DFT results

[SCAN+rVV10] VInSbF6 [P3] (remark: doubtful): m_h* (harmonic average over directions) = 6.734 m_e
[TPSS] SnCSi6 [Cm]: DOS near E_F (about ±0.4 eV) = 0.153 states/eV per atom